Calculated properties

Mg5Ni9P7 in P-6 / DFT-r2SCAN / mean atomic volume: 12.8 A^3/atom
Ac4CuO7 in C2/m / r²SCAN+U / mean atomic volume: 16.8 A^3/atom
Na2LiRhH4 in Cmcm / DFT-r2SCAN / mean atomic volume: 12.0 A^3/atom
Sc3MnPd2 in Pmmm / DFT-r2SCAN / mean atomic volume: 18.2 A^3/atom